First-principles data

cubic BiInAg in F-43m
functional: PET-OMAD-S (machine-learned potential)
remark: without LO-TO splitting
highest phonon wavenumber at q = 0 (without LO–TO splitting): 109 cm-1

Zr6PdTe2 in P-62m
functional: PET-MAD-S 1.6 (machine-learned potential)
remark: without LO-TO splitting
highest phonon wavenumber at q = 0 (without LO–TO splitting): 217 cm-1

Al4PAsSb2 in P3m1
functional: PET-OMAD-S+D3(BJ) (machine-learned potential)
remark: without LO-TO splitting
highest phonon wavenumber at q = 0 (without LO–TO splitting): 421 cm-1

hexagonal Al2Pt3 in P63/mmc
functional: PBEsol
remark: without LO-TO splitting
highest phonon wavenumber at q = 0 (without LO–TO splitting): 433 cm-1

rhombohedral CaRuO3 (calcium ruthenium trioxide) in R-3c
functional: r2SCAN
remark: doubtful; without LO-TO splitting
highest phonon wavenumber at q = 0 (without LO–TO splitting): 656 cm-1

tetragonal CuPd2Hf in I4/mmm
functional: PBEsol
remark: without LO-TO splitting
highest phonon wavenumber at q = 0 (without LO–TO splitting): 202 cm-1

Ni4CuSe8 in F-43m
functional: PBEsol
remark: without LO-TO splitting
highest phonon wavenumber at q = 0 (without LO–TO splitting): 274 cm-1

tetragonal Au4La in I4/mmm
functional: PET-OMat-S (machine-learned potential)
remark: without LO-TO splitting
highest phonon wavenumber at q = 0 (without LO–TO splitting): 158 cm-1

tetragonal Al3GaLa in I4mm
functional: PET-OMAD-S (machine-learned potential)
remark: without LO-TO splitting
highest phonon wavenumber at q = 0 (without LO–TO splitting): 350 cm-1

HfTi3C2N2 in P4mm
functional: SevenNet-l3i5 (machine-learned potential)
remark: without LO-TO splitting
highest phonon wavenumber at q = 0 (without LO–TO splitting): 654 cm-1

Sc4Pt2Ag in R-3m
functional: SevenNet-0 (machine-learned potential)
remark: without LO-TO splitting
highest phonon wavenumber at q = 0 (without LO–TO splitting): 211 cm-1

monoclinic Cd5S2Se2Te in Cm
functional: Stillinger-Weber (force field)
remark: without LO-TO splitting
highest phonon wavenumber at q = 0 (without LO–TO splitting): 361 cm-1